At the DFT (PBEsol) level, PdAuSb [F-43m] shows an average volume per atom of 21 Å³/atom. At the r2SCAN meta-GGA level, BaLa2Se3 [P-3m1] (+3.6% shear strain between [11-20] and [0001]) shows a DOS near EF (about ±0.2 eV) of 0.456 states/eV per atom, a total energy per atom referenced to zero strain of 5.824 meV per atom and a shear stress component of 1.697 GPa. According to DFT (PBEsol), WSr₂BaO₆ [C2/m] has an average volume per atom of 16 Å³/atom. According to DFT-LDA, TeSnO4 [P213] (remark: doubtful) has a hole effective mass mh* harmonically averaged over directions of 3.027 m₀. According to HSE06 hybrid DFT, CdBa₄Te₅ [I4/mmm] (in the Ba₄SrTe₅ lattice) has a computed lowest direct bandgap of 1.388 eV. At the HSE06 hybrid DFT level, NbVIr2O8 [Immm] shows a net magnetization of 0.0 μB per atom. According to OFR2, Pb2GeSi [P3m1] has a DOS near EF (about ±0.2 eV) of 0.401 states/eV per atom. At the MACE-MPA-0 (machine-learned potential) level, CuAg₃Cl₄ [I-42m] shows an average volume per atom of 26 Å³/atom.